DFT results

GGA-PBE gives MoSnSSe3 [P3m1, no. 156] (remark: doubtful: it includes the strain energy of another functional's geometry) a heat of formation of -0.3 eV per atom. GGA-PBEsol predicts that Al3Fe3Se4O4 [R3m, no. 160] (remark: doubtful: it includes the strain energy of another functional's geometry) has a heat of formation of -1.0 eV per atom. WC gives anatase-type tin(IV) oxide a heat of formation of -1.7 eV per atom. As measured, SnO2 (rutile, P42/mnm) has a formation enthalpy of -138.8 kcal/mol. r²SCAN predicts that GaLi2PTe [P4/mmm, no. 123] has a heat of formation of -0.5 eV per atom.